formula & symmetry & system & method & remark & result \\
\hline
hydroxylated wurtzite ZnO(0001), with 5.6 bridging OH per nm² & - & reaction O-H* + Ga(NMe2)3 → O-Ga(NMe2)2* + HNMe2 (first ligand exchange), 1.08 nm² cell & rev-vdW-DF2//r2SCAN+rVV10 & r2SCAN+rVV10 missed its lab check on barriers; a higher saddle may lie on the way; the polar slab has an unscreened field & activation barrier (from the adsorbed state) 0.60 eV; transition-state energy (relative to the separated reactants) -1.65 eV; reverse barrier (from the adsorbed products) 1.10 eV; overall barrier (largest rise from any state to a later one, desorption included) 0.80 eV \\
polar orthorhombic (Pca21) HfO2 with Ca on 3.12% of the cation sites and compensating vacancies on 1.56% of the O sites & - & (001) film at +1% biaxial strain, one quasi-random Hf31CaO63 cell, single domain, axis 1 the long one and 3 along the polarization as counted from fluorite & LDA & not checked against measurements & elastic constant C44 89 GPa; elastic constant C55 87 GPa; elastic constant C66 122 GPa \\
a free-standing (-101) film of 8 cation layers cut from monoclinic (P21/c) ZrO2 & - & with 1 HCl taken up on each face per 35 Å² cell & one-shot HSE06 on r2SCAN+rVV10 orbitals and geometries & not checked against measurements & surface energy (mean of both faces, relative to the crystal and free HCl at 0 K) 0.36 J/m²; energy relative to the bulk monoclinic (P21/c) phase and free HCl at 0 K 100.8 meV per cation; energy change from the bare film (per HCl taken up, negative if favorable) -2.213 eV \\
4H-SiC & P63mc & Na on Si's site, on the 2a site with 4 C neighbours at a mean 1.88 Å, in the growth that favours it most, with chemical potentials relative to the elements of 0 eV for Na and -0.59 eV for Si & r2SCAN with HSE06 band edges & not converged with the cell's size; an unsure finite-size correction; not checked against measurements & formation energy with Fermi level at valence band top (charge -3) 12.31 eV \\
alpha-quartz SiO2 & P3221 & Mg on Si's site next to Sn on Si's site, net spin 2 μB at charge +2 and 1 μB at charge +1, in a metastable form at charge +1 & HISS & it has rearranged away from the named sites; the same atoms are lower as another defect; this method missed its lab check & transition level above valence band (+2/+1) 1.03 eV; transition level below conduction band (+2/+1) 7.94 eV \\
TiF3(CO) + F channel of gas-phase TiF4(CO) dissociation & - & - & r2SCAN-D4//ωB97X-D3(BJ) & not checked against measurements & bond dissociation energy at 0 K 5.65 eV \\
GaF3(01-12) (5-fold-coordinated site) & - & reaction Ga(Me2amd)* + 2 F* → Ga vacancy + GaF2(Me2amd)(g) (Me2amd = N,N'-dimethylacetamidinate) at a top Ga atom (originally bonded to 5 F), surface unit cell of 2.01 nm² & ωB97M-V//r2SCAN+rVV10 & not checked against measurements & desorption energy of the etch product 5.44 eV \\
amorphous Al2O3 film surface with an areal OH density of 7.2/nm² & - & reaction [C6H6N]* + MoCl5 → Cl* + [C6H6N]MoCl4 at a full inhibitor layer of aniline (bound by aniline + OH* → C6H6N* + H2O; 4.5 per nm²), 1.11 nm² surface unit cell & rev-vdW-DF2//r2SCAN+rVV10 & not checked against measurements; one patch of a glass that a learned potential made; the slab has a lower form & reaction energy (from the separated reactants to the separated products) -0.38 eV \\